Calculated properties

Crystal & Space group & System & Theory & Result \\
\hline
tetragonal Hg$_{2}$GeSiP$_{4}$ & I$\bar{4}$ & - & DFT-r2SCAN & elastic constant C33 113.0 GPa; elastic constant C44 57.68 GPa; Poisson's ratio (Hill average) 0.270; longitudinal speed of sound in a polycrystal 4.809 km/s; transverse speed of sound in a polycrystal 2.697 km/s; elastic Debye temperature 320.2 K \\
rhombohedral TiSeHBr & R3m & on the lattice of HfSeHBr & rev-vdW-DF2 & elastic constant C33 21.33 GPa; elastic constant C44 8.68 GPa; Poisson's ratio (Hill average) 0.199 \\
trigonal Ca$_{2}$Ni$_{3}$CuSnSi & P3m1 & on the lattice of Ca2Ni3CuSiGe & DFT-PBEsol & elastic constant C33 102.3 GPa; elastic constant C44 25.05 GPa; Poisson's ratio (Hill average) 0.296; longitudinal speed of sound in a polycrystal 4.993 km/s; transverse speed of sound in a polycrystal 2.688 km/s; elastic Debye temperature 347.3 K \\
rhombohedral Cu$_{3}$TeS$_{3}$F & R3m & - & DFT-PBEsol & elastic constant C33 113.3 GPa; elastic constant C44 10.30 GPa; Poisson's ratio (Hill average) 0.385; longitudinal speed of sound in a polycrystal 4.371 km/s; transverse speed of sound in a polycrystal 1.892 km/s; elastic Debye temperature 242.7 K \\
tetragonal Ca$_{7}$Bi$_{3}$O$_{2}$ & I4/mmm & on the lattice of Sr7Bi3O2 & DFT-r2SCAN & elastic constant C33 20.17 GPa; elastic constant C44 16.28 GPa; Poisson's ratio (Hill average) 0.184; longitudinal speed of sound in a polycrystal 2.870 km/s; transverse speed of sound in a polycrystal 1.786 km/s; elastic Debye temperature 187.8 K \\
rhombohedral Ca$_{2}$Pd$_{3}$Ga & R$\bar{3}$m & - & DFT-PBEsol & elastic constant C33 177.8 GPa; elastic constant C44 24.25 GPa; Poisson's ratio (Hill average) 0.324; longitudinal speed of sound in a polycrystal 4.613 km/s; transverse speed of sound in a polycrystal 2.353 km/s; elastic Debye temperature 297.8 K \\
trigonal NbPt$_{4}$Se$_{8}$Te$_{2}$ & P3m1 & - & r2SCAN+D3(BJ) & elastic constant C33 25.77 GPa; elastic constant C44 19.52 GPa; Poisson's ratio (Hill average) 0.241 \\
trigonal Pb$_{4}$Zn$_{2}$Se$_{5}$Te & P$\bar{3}$m1 & - & DFT-PBEsol & elastic constant C33 91.33 GPa; elastic constant C44 32.50 GPa; Poisson's ratio (Hill average) 0.331; longitudinal speed of sound in a polycrystal 3.315 km/s; transverse speed of sound in a polycrystal 1.667 km/s; elastic Debye temperature 189.0 K \\